Computed values

* clean Mo(110), surface Mo atom (bonded to 10 Mo, and to C of the adsorbate; level with the adsorbate-free surface's top heavy atom; one of 2 alike) beside intact adsorbed CpH, coverage 0.89 per nm²: PBEsol ΔSCF on r2SCAN+rVV10 geometries (remark: its lab check passed, but had no case like this) binding energy of the Mo 3d5/2 photoemission line (zero at the Fermi level, calibrated using one measured line) 227.66 eV, ΔBE(Mo 3d5/2) vs. the substrate peak -0.23 eV